First-principles data

Crystal  Space group  Case  Functional  Computed band gap [eV]
tetragonal lithium arsenate  I-42m, no. 121  -  optB86b-vdW  4.21
tetragonal LiCdPTe4  I-4, no. 82  uniaxial [110] strain of -1.6%  r²SCAN+rVV10  0.91
trigonal Cd3SeTe2  P-3m1, no. 164  -  DFT (PBEsol)  0.00
AgCdGaSe3  Cm  -  HSE12  1.15